First-principles data

* amorphous HfO2 with 6.7 OH per nm², reaction [C4H9O3P]H* + HfCp(NMe2)3 → [C4H9O3P]Hf(C5H5)(NMe2)2* + HNMe2 (HfCp(NMe2)3 = (cyclopentadienyl)tris(dimethylamido)hafnium) at a full inhibitor layer of butylphosphonic acid (bound by BuPO3H2 + OH* → PC4H10O3* + H2O; 3.3 per nm²), less one molecule per cell,, 1.19 nm² cell: HSE06-D3(BJ)//r2SCAN+rVV10 (remark: not checked against measurements; from a constrained structure, not a true saddle; one patch of a glass that a learned potential made) transition-state energy (relative to the separated reactants) -0.72 eV, activation barrier (from the adsorbed state) 0.59 eV
* SiOCH, modeled as methylated amorphous SiO2 with 2.8 Si-CH3 and 1.4 OH per nm², reaction EtSH → SEt* + H* (by S-H scission, opening one of the surface's Si-O bonds; EtSH = ethanethiol), lateral cell area: 1.45 nm²: ωB97M-V//r2SCAN+rVV10 with a CCSD(T) cluster correction (remark: r2SCAN+rVV10 missed its lab check on barriers; one patch of a glass that a learned potential made; the slab may have a lower form) transition-state energy (relative to the separated reactants) 1.09 eV
* bare W(110) surface, reaction MoOF4 → MoF4* + O* at a full inhibitor layer of bis(dimethylamino)dimethylsilane (bound by SiMe2(NMe2)2 → SiC4H12N* + C2H6N*; 1.3 per nm²), lateral cell area: 1.48 nm²: optB88-vdW//r2SCAN+rVV10 (remark: not checked against measurements; from a constrained structure, not a true saddle; the top may be a constrained point on the way into the layer) transition-state energy (relative to the separated reactants) -1.26 eV, shift of the transition-state energy by the inhibitor (inhibited less uninhibited surface, each at its best site) 2.37 eV
* bare Ru(0001) surface, reaction HfI4 → HfI3* + I* at a full inhibitor layer of acetylacetone (enol) (bound by Hacac → C5H7O2* + ½ H2; 2.5 per nm²), lateral cell area: 1.57 nm²: rev-vdW-DF2//r2SCAN+rVV10 (remark: not checked against measurements; from a constrained structure, not a true saddle; the inhibitors move aside, over an unknown barrier) transition-state energy (relative to the separated reactants) -1.98 eV, shift of the transition-state energy by the inhibitor (inhibited less uninhibited surface, each at its best site) 2.96 eV
* bare Cu(111) surface, reaction HfCp(NMe2)3 → C11H22HfN3* + H* (by C-H scission; HfCp(NMe2)3 = (cyclopentadienyl)tris(dimethylamido)hafnium) at a full inhibitor layer of butylphosphonic acid (bound by BuPO3H2 → PC4H10O3* + ½ H2; 5.4 per nm²), lateral cell area: 1.48 nm²: r2SCAN+rVV10 (remark: not checked against measurements; a surface atom is drawn up, over an unknown barrier; from a constrained structure, not a true saddle; the inhibitors move aside, over an unknown barrier) transition-state energy (relative to the separated reactants) 3.70 eV, activation barrier (from the adsorbed state) 4.28 eV, shift of the transition-state energy by the inhibitor (inhibited less uninhibited surface, each at its best site) 4.34 eV
* amorphous Al2O3 surface with an OH density of 7.2 nm⁻², reaction O-H* + MoCl5 → O-MoCl4* + HCl at a full inhibitor layer of CF3C2H4SH (bound by CF3C2H4SH + OH* → C3H4SF3* + H2O; 2.7 per nm²), lateral cell area: 1.11 nm²: optB88-vdW//r2SCAN+rVV10 (remark: not checked against measurements; an unconfirmed saddle; one patch of a glass that a learned potential made; other bonds change too; the slab has a lower form) transition-state energy (relative to the separated reactants) -0.07 eV, activation barrier (from the adsorbed state) 1.93 eV, shift of the transition-state energy by the inhibitor (inhibited less uninhibited surface, each at its best site) 1.16 eV
* amorphous Si3N4, surface groups: 4.3 NH2/nm² + 4.3 NH/nm², reaction Ru(tmm)(CO)3 → Ru(tmm)(CO)2* + CO (Ru(tmm)(CO)3 = tricarbonyl(trimethylenemethane)ruthenium) at a full inhibitor layer of benzoic acid (bound by PhCOOH + NH2* → C7H5O2* + NH3; 4.3 per nm²), less one molecule per cell,, lateral cell area: 1.16 nm²: HSE06-D3(BJ)//r2SCAN+rVV10 (remark: not checked against measurements; a higher saddle may lie on the way; from a constrained structure, not a true saddle; its edge-sharing tetrahedra may be unusually reactive; one patch of a glass that a learned potential made; the slab has a lower form) transition-state energy (relative to the separated reactants) 2.76 eV, activation barrier (from the adsorbed state) 3.36 eV, shift of the transition-state energy by the inhibitor (inhibited less uninhibited surface, each at its best site) 1.91 eV
* TiN (100), bare, reaction MoF6 → MoF6* (between the inhibitors) at a full inhibitor layer of aniline (bound by aniline → C6H6N* + ½ H2; 4.5 per nm²), less one molecule per cell,, lateral cell area: 1.78 nm²: r2SCAN+rVV10 (remark: not checked against measurements; the top may be a constrained point on the way into the layer) transition-state energy (relative to the separated reactants) -1.51 eV
* BPSG (Si28B6P4O75 model, Si:B:P = 14:3:2), reaction B-O + NH3 → B-NH2 + H-O of one molecule with one B-O bond, arithmetic mean across 3 typical bonds: r2SCAN on r2SCAN+rVV10 geometries (remark: barely checked against measurements; the glass is a bond-switching model; probably about 0.2 eV too low, to judge by coupled cluster on molecules) transition-state energy (relative to the free gas and the empty glass) 1.20 eV